{"formula": "hexagonal WP", "sg": "P-6m2", "case": "(11-22) facet", "xc": "r2SCAN meta-GGA", "E_surf [J/m^2]": 2.1}
{"formula": "tetragonal AgCu3O4", "sg": "P42/m", "xc": "r2SCAN+U", "remark": "without scattering by spins", "lattice thermal conductivity along the a axis at 300 K from the Boltzmann transport equation with r2SCAN+U [W/(m K)]": 19.28, "b-axis κL at 300 K from the phonon BTE with r2SCAN+U [W/(m K)]": 19.28, "c-axis lattice thermal conductivity at 300 K from the Boltzmann transport equation with r2SCAN+U [W/(m K)]": 22.79, "lattice thermal conductivity along the most conductive direction at 300 K (BTE, r2SCAN+U) [W/(m K)]": 22.79, "κl,avg (300 K, isotopically pure, BTE, r²SCAN+U) [W/(m K)]": 20.89}
{"formula": "In6Ga2SeS7", "sg": "P1", "xc": "r2SCAN+rVV10", "magnetization M [μB/atom]": 0.0}
{"formula": "orthorhombic DyScSe3", "sg": "Pnma", "xc": "r2SCANh", "remark": "4f moments left out", "magnetization M [μB/atom]": 0.0}
{"formula": "Sn2TeSe", "sg": "P21/c", "case": "temperature: 600, bands: hse06, carriers: electrons, doping: 19", "xc": "AMSET without the carriers' screening of phonons (r2SCAN's bands fitted to HSE06's, with spin-orbit coupling)", "polar optical phonon scattering rate of electrons in the pure crystal at 600 K [per ps]": 60.7, "n-type Seebeck coefficient S (10¹⁹ cm⁻³, 600 K, AMSET) [μV K⁻¹]": -303}
{"formula": "CdZnInOF5", "sg": "Pca21", "xc": "r2SCAN+rVV10", "remark": "or more", "maximum eigenvalue of the hole effective-mass tensor [m₀]": 50}
{"formula": "Hf2TeSe2S", "sg": "P2/m", "case": "temperature: 300, bands: hse06, doping: 20", "xc": "Boltzmann transport at a constant relaxation time (r2SCAN's bands fitted to HSE06's, with spin-orbit coupling)", "constant-relaxation-time thermoelectric power for 10²⁰ holes/cm³ at 300 K [μV K⁻¹]": 81, "hole conductivity effective mass m*c (p = 10²⁰ cm⁻³, T = 300 K) [m₀]": 0.23, "p-type Fermi surface complexity factor Nv*K* at 10²⁰ cm⁻³ and 300 K": 4.4, "power factor S²σ at optimal hole doping at 300 K for a relaxation time of 10 fs [μW/(cm K²)]": 10.7, "best-axis power factor S²σ at optimal hole doping at 300 K for a relaxation time of 10 fs [μW/(cm K²)]": 29.0, "peak σS² along the most favourable axis relative to σS² along the least favourable axis at equal p-type doping (300 K)": 549.8}
{"formula": "RbAu", "sg": "Pm-3m", "xc": "G0W0 with the Wannier-Mott model (from r2SCAN)", "lowest direct exciton energy (G0W0+BSE) [eV]": 3.05}
{"formula": "triclinic Na2ZnPbSn4", "sg": "P1", "case": "temperature: 600, bands: hse06", "xc": "Boltzmann transport with scattering in proportion to the density of states (r2SCAN's bands fitted to HSE06's, with spin-orbit coupling)", "thermopower of the undoped material at 600 K with DOS-proportional scattering [μV K⁻¹]": -60}
{"formula": "trigonal Be10O7N2", "sg": "P3m1", "case": "(11-21) facet", "xc": "r2SCAN meta-GGA", "E_surf [J/m^2]": 1.9}
{"formula": "monoclinic LiAgTiO3", "sg": "C2/c", "xc": "HSE06 hybrid DFT", "remark": "without LO-TO splitting", "ω_max(Γ) [1/cm]": 649}
{"formula": "cubic Sr2NiO4", "sg": "Fd-3m", "xc": "r2SCAN meta-GGA", "ΔEf [eV per atom]": -1.8}